Calculations on (3-aminopropyl)triethoxysilane adsorbed on bare TiN(100) (intact molecule, surface coverage 0.56 nm^-2) with vdW-DF2 yield a d$_{min}$(N_ads-Ti_surf) of 2.37 Å.